First-principles data

Within optB86b-vdW, a neutral Li vacancy (site 1 of 2) in LiO [P-6m2] (48-atom cell, O-rich) (remark: doubtful: it includes the strain energy of another functional's geometry) is found to have a formation energy of 0.27 eV.
Within hybrid DFT (HSE06), the neutral Fe vacancy (next to 4 Fe, 6 Ni and 2 Pd) in Fe₆PdNi₅ [Cmmm] (36-atom cell, from the pure elements) (remark: doubtful: it includes the strain energy of another functional's geometry) is found to have a formation energy of 1.22 eV.
The neutral Se vacancy in Ag₂SbTe₂Se [Cm] (36-atom cell, from the pure elements) was studied in PET-MAD-S 1.6 (machine-learned potential), where its formation energy equals 0.55 eV.
Within DFT (r2SCAN), a neutral Mo-on-Ta antisite defect (next to 10 Co, 3 Ni and 3 Ta) in Ta₂MoCo₈Ni [P3m1] (36-atom cell, from the pure elements) (remark: doubtful: it includes the strain energy of another functional's geometry) is found to have a formation energy of 0.67 eV.
Within DFT-LDA, a neutral Au-on-Ir antisite defect in Ir₂AuZn₃ [Cmmm] (24-atom cell, from the pure elements) (remark: doubtful: it includes the strain energy of another functional's geometry) is found to have a formation energy of 0.02 eV.
A neutral P-on-Ga antisite defect (site 2 of 6) in Ga₃PAs₂ [P3m1] (36-atom cell, from the pure elements) was studied in DFT-LDA (remark: doubtful: it includes the strain energy of another functional's geometry), where its formation energy equals 2.48 eV.
Within BEEF-vdW, a neutral Sc vacancy (next to 6 Se) in ScSbSe2Te [P1] (30-atom cell, from the pure elements) (remark: doubtful: it includes the strain energy of another functional's geometry) is found to have a formation energy of 4.95 eV.
Within hybrid DFT (HSE06), the neutral Ta vacancy (site 1 of 2) in Ta₃V₂C₅ [R-3m] (40-atom cell, from the pure elements) (remark: doubtful: it includes the strain energy of another functional's geometry) is found to have a formation energy of 4.26 eV.
Within DFT-LDA, the neutral Sn vacancy (next to 2 Si and 2 Sn) in Sn₃Ge₈Si [Pmm2] (24-atom cell, from the pure elements) (remark: doubtful: it includes the strain energy of another functional's geometry) is found to have a formation energy of 1.87 eV.
Within DFT (PBEsol), a neutral Mg-on-Al antisite defect in Mg₃Y₃Pt₂Al [P31m] (54-atom cell, from the pure elements) is found to have a formation energy of 0.76 eV.
A neutral Ru-on-Ge antisite defect in YRu₂GeC [Cmcm] (30-atom cell, from the pure elements) was studied in PET-MAD-S 1.6 (machine-learned potential), where its formation energy equals 1.70 eV.
Within SevenNet-0 (machine-learned potential), a neutral interstitial N atom in IrCo₂Al₄ [R-3m] (28-atom cell, from the pure elements) is found to have a formation energy of 0.88 eV.